- a single Ag adatom on Cu(110) under 3% of biaxial compression: transition-state theory on PBEsol with r2SCAN+rVV10's prefactor (remark: not checked against measurements) hopping rate per path in the easiest direction at 25 °C 1.8e+07 s⁻¹, hopping rate per path in the easiest direction at 100 °C 1.8e+08 s⁻¹, hopping rate per path in the easiest direction at 250 °C 2.5e+09 s⁻¹, hopping rate per path in the easiest direction at 400 °C 1.1e+10 s⁻¹